Simulation summary

Crystal  Symmetry  Case  experiment  Method  Result
ZrTaC2  R-3m  -  -  LDA  DOS near E_F (about ±0.2 eV) 0.286 states/eV per atom; average Fermi velocity 7.198 10⁵ m/s
Zr3Si3N8  Pm  constrained to the Ge3Si3N8 lattice  -  revTPSS  calculated lowest direct band-gap energy E_dir 2.050 eV
SnSi5  Imm2  -  -  MACE-MPA-0 (machine-learned potential)  bulk modulus K 80 GPa
tetranickel nitride  Pm-3m  -  -  PET-OMat-S (machine-learned potential)  speed of sound (longitudinal, polycrystalline) 5.979 km/s; polycrystalline transverse sound velocity 2.825 km/s; Debye temperature (elastic) 434.8 K
GaAlWO6  P-42_1m  -1% biaxial strain parallel to (001)  -  PBE  E_strained − E_unstrained 2.872 meV atom⁻¹; average in-plane stress (tensile positive) -3.906 GPa
CsCaI2Br  Pmmm  +2% biaxial strain in the (001) plane, other dimensions held  -  PBEsol  E_strained − E_unstrained 4.051 meV atom⁻¹; average in-plane stress (tensile positive) 0.790 GPa
barium selenide  Fm-3m  constrained to the BaTe lattice  unstrained BaSe (rock-salt, Fm-3m): bulk modulus 36 GPa  LDA  bulk modulus K 21 GPa
Zn3Ge2  P4/mbm  at 8 GPa  -  rSCAN  DOS near E_F (about ±0.2 eV) 0.332 states/eV per atom